Simulation summary

When amorphous (Ta2O5)0.408(TiO2)0.592 is calculated with r2SCAN with HSE06's shift (remark: a learned potential made the glass), the theoretical Eg (Tauc) is 4.28 eV and the refractive index (633 nm) is 2.222. When amorphous (La2O3)0.44(Ta2O5)0.31(Al2O3)0.25 is calculated with r2SCAN with HSE06's shift (remark: a learned potential made the glass), the theoretical Eg (Tauc) is 5.23 eV and the refractive index (633 nm) is 1.994. We ran r2SCAN with HSE06's shift on amorphous Si55B26Al19 oxide (remark: a learned potential made the glass) and found that its theoretical Eg (Tauc) is 7.28 eV and its refractive index (633 nm) is 1.473. When amorphous Ge28Sb18Se54 (at.%) is calculated with r2SCAN with HSE06's shift (remark: a learned potential made the glass; this method failed a lab check: Tauc gap, between like materials), the theoretical Eg (Tauc) is 1.09 eV. When amorphous Zr52Al37Sc11 oxide is calculated with r2SCAN with HSE06's shift (remark: a learned potential made the glass), the theoretical Eg (Tauc) is 5.29 eV and the refractive index (633 nm) is 2.015. We ran r2SCAN with HSE06's shift on amorphous (TiO2)0.764(GeO2)0.188(Ta2O5)0.047 (remark: a learned potential made the glass) and found that its theoretical Eg (Tauc) is 4.12 eV and its refractive index (633 nm) is 2.261. When amorphous (SiO2)0.851(B2O3)0.149 is calculated with r2SCAN with HSE06's shift (remark: a learned potential made the glass), the theoretical Eg (Tauc) is 8.02 eV and the refractive index (633 nm) is 1.467. When amorphous Ge33Se67 (at.%) is calculated with r2SCAN with HSE06's shift (remark: a learned potential made the glass; this method failed a lab check: Tauc gap, between like materials), the theoretical Eg (Tauc) is 1.39 eV.